First-principles data

Within transition-state theory on optB88-vdW//r2SCAN+rVV10, the reaction C7H18NO2Si* + H* → C3H9N + C4H10O2Si* at a full inhibitor layer of (3-aminopropyl)triethoxysilane (bound by APTES + H* → SiC7H18NO2* + C2H6O; 1.4 per nm²) on amorphous SiO2 with 4.1 OH per nm² (1.45 nm² cell) (remark: r2SCAN+rVV10 missed its lab check on layers' densities and losses; one patch of a glass that a learned potential made; the slab has a lower form) is found to have a 250 °C desorption rate constant of the gaseous product, as log10(k/s⁻¹) of 11.3.